According to GGA-PBEsol, the hcp Ru(0001) / D019 Al3Y(0001) junction (stack given from the bottom upwards, 16:3 matched surface cells, coherency strain up to 0.4%, azimuthal misorientation 30° between successive crystals' close-packed rows) (remark: the same calculation in r2SCAN missed its lab check; an idealized interface) has a work of adhesion between lower Ru and upper Al3Y of 3.89 J/m².
At the GGA-PBEsol level, the fcc Rh(111) / Mo-terminated A15 Mo3Si(001) junction (stack given from the bottom upwards, 15:4 matched surface cells, coherency strain up to 1.4%, azimuthal misorientation 14° between successive crystals' close-packed rows) (remark: the same calculation in r2SCAN missed its lab check; an idealized interface) shows a work of adhesion between lower Rh and upper Mo3Si of 5.42 J/m².
According to r2SCAN meta-GGA, 7 atomic planes of B1 TaN(111), Ta-terminated, between MnP-type NiSi(010) electrodes (layers given from bottom to top, coincidence supercell of 3:10:3 surface cells, strain ≤ 2.3%, close-packed directions rotated by 7° then 7° from one crystal to the next) (remark: this method missed its lab check; an idealized interface; a lower structure may exist) has a work of adhesion between the TaN and the upper NiSi of 4.25 J/m².
According to RPBE, the bcc Mo(110) / Sc-terminated C15 Al2Sc(111) junction (bottom-up layer order, 14:4 surface-cell ratio, up to 1.9% applied strain, close-packed rows parallel) (remark: the same calculation in r2SCAN missed its lab check; an idealized interface) has a work of adhesion between lower Mo and upper Al2Sc of 2.63 J/m².